DFT results

r²SCAN, at 0 K, by one route gives Na<sub>2</sub>Ca<sub>2</sub>Br<sub>3</sub>Cl<sub>3</sub> (R3) a spontaneous electric polarisation (P<sub>s</sub>) of 18.0 μC cm⁻².

r²SCAN, at 0 K, by one route predicts that monoclinic TmAg₂SbS₄ (P2, monoclinic) has a spontaneous electric polarisation (P<sub>s</sub>) of 35.6 μC cm⁻².

r²SCAN+rVV10, at 0 K, by one route gives RbNa2Nb3O9 (P3c1) a spontaneous electric polarisation (P<sub>s</sub>) of 50.9 μC cm⁻².

r²SCAN, at 0 K, by one route predicts that CsLaGeTe<sub>4</sub> (P2<sub>1</sub>) has a spontaneous electric polarisation (P<sub>s</sub>) of 8.2 μC cm⁻².

r²SCAN+rVV10, at 0 K, by one route gives Pb<sub>2</sub>TeO<sub>5</sub> (C2/c) a spontaneous electric polarisation (P<sub>s</sub>) of 0.0 μC cm⁻².

r²SCAN+rVV10, at 0 K, by one route gives KH<sub>3</sub>TeO<sub>4</sub> (Pna2<sub>1</sub>) a spontaneous electric polarisation (P<sub>s</sub>) of 31.1 μC cm⁻².

r²SCAN+rVV10, at 0 K, by one route gives SbI<sub>3</sub>Br<sub>2</sub>Cl<sub>6</sub> (P-1) a spontaneous electric polarisation (P<sub>s</sub>) of 0.0 μC cm⁻².

r²SCAN+rVV10, at 0 K, by one route predicts that Ge2P2S6 (Pc) has a spontaneous electric polarisation (P<sub>s</sub>) of 45.6 μC cm⁻².

r²SCAN+rVV10, at 0 K, by one route gives NaBaBi (P-62m) a spontaneous electric polarisation (P<sub>s</sub>) of 0.0 μC cm⁻².

vdW-DF-cx, at 0 K, by one route predicts that Ge5Te4I2 (C2) has a spontaneous electric polarisation (P<sub>s</sub>) of 32.3 μC cm⁻².

r²SCAN+rVV10, at 0 K, by one route predicts that Cs<sub>2</sub>Nb<sub>2</sub>OSe<sub>5</sub> (P2<sub>1</sub>) has a spontaneous electric polarisation (P<sub>s</sub>) of 26.2 μC cm⁻².

r²SCAN, at 0 K, by one route gives MnSn<sub>2</sub>F<sub>6</sub> (Ccc2) a spontaneous electric polarisation (P<sub>s</sub>) of 48.1 μC cm⁻².